Calculated properties

SnGeSe₂ (R3m) was studied in GGA-PBE, where its net magnetization equals 0.00 μB per atom.

Within rev-vdW-DF2, Ba₃Au₂O₄Br₂ (I4/mmm) is found to have a mean atomic volume of 20.7 Å³ per atom.